{"compound": "tetragonal V8Mo3Nb", "space_group": "P-4m2, No. 115", "method": "DFT (LDA)", "remark": "doubtful: it includes the strain energy of another functional's geometry", "mixing energy relative to NbV2 and MoV2 in the Fd-3m structure [meV per atom]": -15.57}